* Mo3Al (Pm-3n, cubic), interstitial B (B(i)) diffusion, highest saddle point along the three-dimensional migration path, B adjacent to 3 Mo and 2 Al: r2SCAN shortest B-Mo distance 1.97 Å, shortest B-Al distance 2.18 Å, distance of B from the nearest ideal Mo site 1.52 Å, length of B's hop 1.25 Å